nickel monosilicide (space group Pnma), Ru dopant on a Ni site
functional: r²SCAN
remark: not checked against measurements
formation energy above that of the most favorable Ru site, at the Ni-rich extreme where the formation energy of a native defect falls to zero: 0.00 eV
formation energy above that of the most favorable Ru site, at the Si-rich extreme where the formation energy of a native defect falls to zero: 0.00 eV
ΔE<sub>f</sub> relative to the most stable Ru site (midpoint chemical potentials): 0.00 eV

cobalt monosilicide (space group P2<sub>1</sub>3), Ru dopant on a Si site
functional: RPBE
remark: not checked against measurements; it's magnetic in only some functionals
formation energy above that of the most favorable Ru site, at the Co-rich extreme where the formation energy of a native defect falls to zero: 0.76 eV
formation energy above that of the most favorable Ru site, at the Si-rich extreme where the formation energy of a native defect falls to zero: 4.21 eV
ΔE<sub>f</sub> relative to the most stable Ru site (midpoint chemical potentials): 2.49 eV

Al3Zr (space group I4/mmm), Ru on Al's site, the 4e Al site, D023 structure
functional: PBEsol
remark: not checked against measurements
formation energy above that of the most favorable Ru site, at the Al-rich extreme where the formation energy of a native defect falls to zero: 1.89 eV
formation energy above that of the most favorable Ru site, at the Zr-rich extreme where the formation energy of a native defect falls to zero: 0.37 eV
ΔE<sub>f</sub> relative to the most stable Ru site (midpoint chemical potentials): 0.37 eV

nickel monoaluminide (space group Pm-3m), Ru dopant on an Al site
functional: RPBE
remark: not checked against measurements
formation energy above that of the most favorable Ru site, at the Ni-rich extreme where the formation energy of a native defect falls to zero: 0.84 eV
formation energy above that of the most favorable Ru site, at the Al-rich extreme where the formation energy of a native defect falls to zero: 2.65 eV
ΔE<sub>f</sub> relative to the most stable Ru site (midpoint chemical potentials): 1.74 eV